Simulation summary

1. LaYPt2Ga2 [P-3m1, no. 164], (01-12)-oriented surface, Pt-terminated, with Ga beneath: r2SCAN surface energy σ 1.07 J/m²